Computed values

Calculations on the 60 Zn atoms in a-GaZnO (Ga:Zn = 1:5) (pristine, quenched model 4) with r²SCAN (remark: such values missed their lab check; a learned potential made the glass) yield a mean size of the quadrupole coupling C_Q of ⁶⁷Zn (over all) of 22.8 MHz, a mean size of the quadrupole coupling C_Q of ⁶⁷Zn (over the 4 bonded to 3 O) of 53.3 MHz, a mean size of the quadrupole coupling C_Q of ⁶⁷Zn (over the 53 bonded to 4 O) of 20.4 MHz and a mean size of the quadrupole coupling C_Q of ⁶⁷Zn (over the 3 bonded to 5 O) of 23.9 MHz.
Calculations on the 48 Zn atoms in a-GaZnO (Ga:Zn = 1:2) (pristine, quenched model 4) with HSE06 on r2SCAN geometries (remark: such values missed their lab check; a learned potential made the glass) yield a mean size of the quadrupole coupling C_Q of ⁶⁷Zn (over all) of 26.4 MHz, a mean size of the quadrupole coupling C_Q of ⁶⁷Zn (over the 4 bonded to 3 O) of 52.2 MHz, a mean size of the quadrupole coupling C_Q of ⁶⁷Zn (over the 36 bonded to 4 O) of 24.5 MHz and a mean size of the quadrupole coupling C_Q of ⁶⁷Zn (over the 8 bonded to 5 O) of 22.1 MHz.